Calculated properties

| compound | space group | case | theory | remark | result | experiment |
|---|---|---|---|---|---|---|
| tetragonal FeIr<sub>3</sub> | P4/mmm | +0.75% biaxial strain in the (001) plane | DFT-LDA | - | density of electronic states g(E) within roughly 0.4 eV on either side of the Fermi level 1.156 states/eV per atom; highest spin magnetic moment among all atomic sites 1.779 μ_B | - |
| BaCa3Sn8 | R32 | - | TASK | - | density of electronic states g(E) within roughly 0.4 eV on either side of the Fermi level 0.120 states/eV per atom | - |
| trigonal B<sub>3</sub>Al<sub>3</sub>P<sub>2</sub>Sb<sub>4</sub> | P3m1 | - | r2SCAN meta-GGA | - | density of electronic states g(E) within roughly 0.4 eV on either side of the Fermi level 0.297 states/eV per atom | - |
| CsCl-type MgSc | - | - | r2SCAN-L | - | density of electronic states g(E) within roughly 0.4 eV on either side of the Fermi level 1.055 states/eV per atom | - |
| tetragonal TaPt | P4/mmm | - | GGA-PBEsol | - | density of electronic states g(E) within roughly 0.4 eV on either side of the Fermi level 0.574 states/eV per atom; frequency of the highest optical mode at Γ in the computed cell 202.5 1/cm | - |
| cubic CsTaF<sub>3</sub> | Pm-3m | - | PBEsol+D3(BJ)-ATM | doubtful: a missing or small moment may come from starting with too little spin, or none | density of electronic states g(E) within roughly 0.4 eV on either side of the Fermi level 0.856 states/eV per atom | - |
| Hg7Se4Te3 | R3m | - | GGA-PBEsol | doubtful | density of electronic states g(E) within roughly 0.4 eV on either side of the Fermi level 0.431 states/eV per atom | - |
| BaSrMg2SiGe | Imm2 | - | GGA-PBEsol | - | density of electronic states g(E) within roughly 0.4 eV on either side of the Fermi level 0.162 states/eV per atom; Hill shear modulus 28.02 GPa; VRH Young's modulus 68.19 GPa; frequency of the highest optical mode at Γ in the computed cell 283.8 1/cm; energy relative to the composition-weighted average of BaSrMg<sub>2</sub>Si<sub>2</sub> and BaSrMg<sub>2</sub>Ge<sub>2</sub> in their P4mm forms 0.075 meV per atom; Poisson's ratio ν<sub>H</sub> in the Hill approximation 0.217 | - |
| orthorhombic FePt (iron platinum) | Pmma | - | OFR2 | - | density of electronic states g(E) within roughly 0.4 eV on either side of the Fermi level 0.787 states/eV per atom; highest spin magnetic moment among all atomic sites 2.967 μ_B | FePt (chemically ordered): ordered moment = 2.8 μB (for Fe, neutron diffraction) |
| orthorhombic Y<sub>2</sub>ZrTaAs<sub>2</sub> | Immm | - | HSE12 | - | density of electronic states g(E) within roughly 0.4 eV on either side of the Fermi level 0.587 states/eV per atom; energy relative to the composition-weighted average of YZrAs and YTaAs in their I4/mmm forms 16.77 meV per atom | - |
| orthorhombic NbReMo<sub>2</sub>Se<sub>8</sub> | Pmm2 | +3% biaxial strain in the (010) plane | TM | - | density of electronic states g(E) within roughly 0.4 eV on either side of the Fermi level 0.422 states/eV per atom | - |
| hexagonal HfMoCN | P-6 | - | r2SCAN meta-GGA | - | density of electronic states g(E) within roughly 0.4 eV on either side of the Fermi level 0.422 states/eV per atom | - |
| tetragonal Ta<sub>2</sub>Mn | I4/mcm | - | DFT-LDA | - | density of electronic states g(E) within roughly 0.4 eV on either side of the Fermi level 1.308 states/eV per atom; highest spin magnetic moment among all atomic sites 0.000 μ_B | - |
| orthorhombic YRh<sub>2</sub>AlGa | Fmm2 | - | rSCAN | - | density of electronic states g(E) within roughly 0.4 eV on either side of the Fermi level 0.461 states/eV per atom | - |
| tetragonal Zn<sub>2</sub>SnPbSb<sub>4</sub> | I-4 | - | GGA-PBEsol | - | density of electronic states g(E) within roughly 0.4 eV on either side of the Fermi level 0.143 states/eV per atom; frequency of the highest optical mode at Γ in the computed cell 201.2 1/cm; energy relative to the composition-weighted average of ZnSnSb<sub>2</sub> and ZnPbSb<sub>2</sub> in their I-42d forms 0.711 meV per atom | - |
| trigonal Hf<sub>2</sub>W<sub>3</sub>VC<sub>6</sub> | P3m1 | - | HSE06 hybrid DFT | - | density of electronic states g(E) within roughly 0.4 eV on either side of the Fermi level 0.289 states/eV per atom | - |